DFT results

LDA gives Sc-doped wurtzite GaN with Sc on 8.33% of cation sites (uniform switching path through layered-hexagonal, (0001) film, ε_biax = -2%, one quasirandom Ga44Sc4N48 cell) (remark: not checked against measurements) a ΔEsw (switching barrier) of 623.2 meV per formula unit and an energy difference between the reversed and initial states at fixed dopant positions of -0.1 meV per formula unit. r2SCAN gives polar orthorhombic (Pca21) ZrO2 ((111) film, εxx = εyy = -1%, lowest unconstrained switching pathway found, 32 f.u. switched) (remark: not checked against measurements) a ΔEsw (switching barrier) of 37.0 meV per formula unit. r2SCAN+rVV10 predicts that Sc-doped wurtzite AlN with Sc on 12.5% of cation sites (fully relaxed, one Al42Sc6N48 SQS, lowest unconstrained polarization switching pathway found for 48 f.u.) (remark: not checked against measurements) has a ΔEsw (switching barrier) of 79.8 meV per formula unit. HSE06 on r2SCAN+rVV10 geometries gives GaN (wurtzite), Be content 16.7% and Sn content 16.7% of cation sites (fully relaxed, one Ga32Be8Sn8N48 SQS, lowest unconstrained polarization switching pathway found for 48 f.u.) (remark: not checked against measurements) a ΔEsw (switching barrier) of 91.3 meV per formula unit. r2SCAN+rVV10 gives La-doped wurtzite AlN with La on 8.33% of cation sites ((0001) film, equibiaxial strain +3%, one SQS realization (Al44La4N48), lowest unconstrained path found for polarization switching in 48 f.u.) (remark: not checked against measurements) a ΔEsw (switching barrier) of 55.5 meV per formula unit. r2SCAN predicts that Sr-doped polar orthorhombic ZrO2 (Pca2₁) with Sr on 3.12% of cation sites and charge-compensating vacancies on 1.56% of O sites ((111) layer under equibiaxial strain of +1%, one Zr31SrO63 special quasi-random cell, domain-wall-free switching through Pbcm with oxygen displaced across the cation layers) (remark: not checked against measurements) has a ΔEsw (switching barrier) of 144.3 meV per formula unit, an energy difference between the reversed and initial states at fixed dopant positions of -0.2 meV per formula unit and a ½ΔP on switching, c-axis component of 67.7 μC/cm². r2SCAN+rVV10 gives B-doped wurtzite GaN with B on 4.17% of cation sites (uniform switching path through layered-hexagonal, (0001) film, ε_biax = 0%, one quasirandom Ga46B2N48 cell) (remark: not checked against measurements) a ΔEsw (switching barrier) of 538.9 meV per formula unit and an energy difference between the reversed and initial states at fixed dopant positions of 0.0 meV per formula unit. HSE06 on r2SCAN+rVV10 geometries gives Hf0.5Zr0.5O2 (Pca2₁) doped with Ge at 6.25% of the cation sublattice ((001) film with εxx = εyy = -2% in the film plane, one Hf15Zr15Ge2O64 SQS supercell, homogeneous reversal, former spacer layers carrying the polarization afterwards and former polar layers acting as spacers) (remark: not checked against measurements) a ΔEsw (switching barrier) of 38.1 meV per formula unit. r2SCAN+rVV10 gives polar orthorhombic (Pca21) Hf0.5Zr0.5O2 with Al on 6.25% of the cation sites and Ta on 6.25% of the cation sites (stress-free, one quasi-random Hf14Zr14Al2Ta2O64 cell, lowest unconstrained path found for polarization reversal in 32 formula units) (remark: not checked against measurements) a ΔEsw (switching barrier) of 27.3 meV per formula unit. LDA predicts that polar orthorhombic (Pca21) Hf0.5Zr0.5O2 with Ti on 3.12% of the cation sites (stress-free, one quasi-random Zr16Hf15TiO64 cell, uniform polarization reversal with oxygen crossing the cation planes, through Pbcm) (remark: not checked against measurements) has a ΔEsw (switching barrier) of 140.2 meV per formula unit, an energy difference between the reversed and initial states at fixed dopant positions of 0.0 meV per formula unit and a ½ΔP on switching, c-axis component of 66.8 μC/cm². PBEsol gives polar orthorhombic (space group No. 29) HfO2 co-substituted with La (6.25% of cation sites) and Al (6.25% of cation sites) plus compensating O-site vacancies (3.12% of O sites) (zero external stress, one special quasi-random Hf28La2Al2O62 cell, domain-wall-free switching with interchange of the spacer and polar layers) (remark: not checked against measurements; the polar phase is strongly distorted; includes an atom's hop to another site; the band's highest image may be no saddle) a ΔEsw (switching barrier) of 27.1 meV per formula unit. LDA predicts that Bi-doped polar orthorhombic HfO2 (Pca2₁) with Bi on 12.5% of cation sites and charge-compensating vacancies on 3.12% of O sites (fully relaxed, one Hf28Bi4O62 SQS, lowest unconstrained polarization switching pathway found for 32 f.u.) (remark: not checked against measurements) has a ΔEsw (switching barrier) of 26.4 meV per formula unit. LDA gives polar orthorhombic (Pca21) HfO2 (biaxial strain +2% in the (111) film plane, domain-wall-free switching along the path that swaps polar and spacer layers) (remark: not checked against measurements) a ΔEsw (switching barrier) of 101.6 meV per formula unit and a ½ΔP on switching, c-axis component of 52.0 μC/cm². LDA predicts that polar orthorhombic (Pca21) ZrO2 with Zn on 3.12% of the cation sites and compensating vacancies on 1.56% of the O sites (stress-free, one quasi-random Zr31ZnO63 cell, uniform polarization reversal with oxygen crossing the cation planes, through Pbcm) (remark: not checked against measurements) has a ΔEsw (switching barrier) of 123.9 meV per formula unit, an energy difference between the reversed and initial states at fixed dopant positions of 0.0 meV per formula unit and a ½ΔP on switching, c-axis component of 65.9 μC/cm². LDA predicts that wurtzite AlN:Hf with 12.5% cation-site substitution and 4.17% of cation sites vacant for charge compensation (fully relaxed, one Al40Hf6N48 SQS, lowest unconstrained polarization switching pathway found for 48 f.u.) (remark: not checked against measurements) has a ΔEsw (switching barrier) of 70.8 meV per formula unit. LDA gives In-doped wurtzite AlN with In on 8.33% of cation sites (zero stress, single Al44In4N48 SQS, homogeneous polarization switching via the nonpolar h-BN-like phase) (remark: not checked against measurements) a ΔEsw (switching barrier) of 235.8 meV per formula unit, an energy difference between the reversed and initial states at fixed dopant positions of 0.0 meV per formula unit and a ½ΔP on switching, c-axis component of 133.9 μC/cm². r2SCAN predicts that Yb-doped wurtzite GaN with Yb on 4.17% of cation sites (fully relaxed, one Ga46Yb2N48 SQS, lowest unconstrained polarization switching pathway found for 48 f.u.) (remark: not checked against measurements) has a ΔEsw (switching barrier) of 108.2 meV per formula unit. LDA gives polar orthorhombic (Pca21) ZrO2 with Cr on 12.5% of the cation sites and compensating vacancies on 3.12% of the O sites (stress-free, one quasi-random Zr28Cr4O62 cell, uniform polarization reversal with the polar and spacer layers swapping roles) (remark: not checked against measurements) a ΔEsw (switching barrier) of 63.1 meV per formula unit, an energy difference between the reversed and initial states at fixed dopant positions of 39.0 meV per formula unit and a ½ΔP on switching, c-axis component of 44.9 μC/cm². r2SCAN predicts that Al-doped polar orthorhombic Hf0.5Zr0.5O2 (Pca2₁) with Al on 6.25% of cation sites and charge-compensating vacancies on 1.56% of O sites (cell relaxed to zero stress, single Hf15Zr15Al2O63 SQS, all units switched together through Pbcm, oxygen penetrating the cation planes) (remark: not checked against measurements) has a ΔEsw (switching barrier) of 154.7 meV per formula unit, an energy difference between the reversed and initial states at fixed dopant positions of 12.2 meV per formula unit and a ½ΔP on switching, c-axis component of 74.4 μC/cm². LDA gives Sc-doped polar orthorhombic ZrO2 (Pca2₁) with Sc on 6.25% of cation sites and charge-compensating vacancies on 1.56% of O sites ((111) layer under equibiaxial strain of +3%, one Zr30Sc2O63 special quasi-random cell, domain-wall-free switching through Pbcm with oxygen displaced across the cation layers) (remark: not checked against measurements; the polar phase is strongly distorted) a ΔEsw (switching barrier) of 160.8 meV per formula unit, an energy difference between the reversed and initial states at fixed dopant positions of -4.9 meV per formula unit and a ½ΔP on switching, c-axis component of 74.5 μC/cm². HSE06 on r2SCAN+rVV10 geometries predicts that Lu-doped wurtzite GaN with Lu on 8.33% of cation sites ((0001) film, equibiaxial strain +2%, one SQS realization (Ga44Lu4N48), lowest unconstrained path found for polarization switching in 48 f.u.) (remark: not checked against measurements) has a ΔEsw (switching barrier) of 91.1 meV per formula unit. LDA predicts that Er-doped polar orthorhombic Hf0.5Zr0.5O2 (Pca2₁) with Er on 6.25% of cation sites and charge-compensating vacancies on 1.56% of O sites (zero external stress, one special quasi-random Hf15Zr15Er2O63 cell, domain-wall-free switching with interchange of the spacer and polar layers) (remark: not checked against measurements) has a ΔEsw (switching barrier) of 43.1 meV per formula unit, an energy difference between the reversed and initial states at fixed dopant positions of 17.2 meV per formula unit and a ½ΔP on switching, c-axis component of 51.4 μC/cm². HSE06 on r2SCAN+rVV10 geometries predicts that Y-doped wurtzite GaN with Y on 8.33% of cation sites ((0001) film, equibiaxial strain -1%, one SQS realization (Ga44Y4N48), lowest unconstrained path found for polarization switching in 48 f.u.) (remark: not checked against measurements) has a ΔEsw (switching barrier) of 95.7 meV per formula unit. HSE06 on r2SCAN+rVV10 geometries predicts that Ca-doped polar orthorhombic ZrO2 (Pca2₁) with Ca on 3.12% of cation sites and charge-compensating vacancies on 1.56% of O sites ((001) film, equibiaxial strain +3%, one SQS realization (Zr31CaO63), lowest unconstrained path found for polarization switching in 32 f.u.) (remark: not checked against measurements; the path passes a structure below both polar states; its saddle is one of uniform reversal) has a ΔEsw (switching barrier) of 1.0 meV per formula unit. r2SCAN+rVV10 predicts that polar orthorhombic (Pca21) Hf0.5Zr0.5O2 ((111) film, equibiaxial strain -2%, one SQS realization (Hf16Zr16O64), lowest unconstrained path found for polarization switching in 32 f.u.) (remark: not checked against measurements) has a ΔEsw (switching barrier) of 26.8 meV per formula unit. r2SCAN gives HfO2, polar orthorhombic Pca21 structure, O sublattice 3.12% vacant with no charge compensation ((001) film at 0% biaxial strain, Hf32O62 cell, lowest unconstrained path found for polarization reversal in 32 formula units) (remark: not checked against measurements; a path that begins at a vacancy wasn't tried) a ΔEsw (switching barrier) of 40.4 meV per formula unit. PBEsol gives polar orthorhombic (Pca21) ZrO2 with uncompensated vacancies on 3.12% of the O sites (stress-free, Zr32O62 cell, uniform polarization reversal with oxygen crossing the cation planes, through Pbcm) (remark: not checked against measurements) a ΔEsw (switching barrier) of 112.8 meV per formula unit, an energy difference between the reversed and initial states at fixed dopant positions of 2.4 meV per formula unit and a ½ΔP on switching, c-axis component of 64.1 μC/cm². HSE06 on r2SCAN+rVV10 geometries gives wurtzite GaN with 12.5% Zn on the cation sublattice compensated by V_N on 4.17% of N sites (zero stress, single Ga42Zn6N46 SQS, homogeneous polarization switching via the nonpolar h-BN-like phase) (remark: not checked against measurements) a ΔEsw (switching barrier) of 416.2 meV per formula unit. r2SCAN+rVV10 gives Mg-doped wurtzite ZnO with Mg on 50% of cation sites, confined to alternate (0001) planes (no applied stress, Zn24Mg24O48 supercell, polarity inversion in 48 f.u. via the lowest-energy unconstrained route found) (remark: not checked against measurements; its saddle is one of uniform reversal) a ΔEsw (switching barrier) of 33.2 meV per formula unit. r2SCAN gives GaN (wurtzite), Mg content 25% and Si content 25% of cation sites (zero stress, single Ga24Mg12Si12N48 SQS, homogeneous polarization switching via the nonpolar h-BN-like phase) (remark: not checked against measurements) a ΔEsw (switching barrier) of 414.6 meV per formula unit, an energy difference between the reversed and initial states at fixed dopant positions of 18.8 meV per formula unit and a ½ΔP on switching, c-axis component of 133.2 μC/cm². PBEsol predicts that ZrO2 (Pca2₁) doped with Ti at 6.25% of the cation sublattice ((111) layer under equibiaxial strain of -1%, one Zr30Ti2O64 special quasi-random cell, domain-wall-free switching through Pbcm with oxygen displaced across the cation layers) (remark: not checked against measurements) has a ΔEsw (switching barrier) of 114.8 meV per formula unit, an energy difference between the reversed and initial states at fixed dopant positions of -1.7 meV per formula unit and a ½ΔP on switching, c-axis component of 66.0 μC/cm². r2SCAN+rVV10 gives wurtzite AlN with B on 8.33% of the cation sites ((0001) film at +3% biaxial strain, one quasi-random Al44B4N48 cell, lowest unconstrained path found for polarization reversal in 48 formula units) (remark: not checked against measurements) a ΔEsw (switching barrier) of 75.4 meV per formula unit.